- CrTiN2 in P-3m1: DFT-PBEsol a 2.955 Å, lattice parameter c 14.10 Å, crystal density 5.975 g/cc, mean nearest-neighbor separation 2.058 Å, minimum first-shell distance around Ti 2.082 Å, longest Ti–X distance (X = first-shell neighbor) 2.102 Å